Computed values

1. BPO4 [C2]: MACE-MPA-0 (machine-learned potential) relative energy vs. P3121 ordering 209.5 meV/atom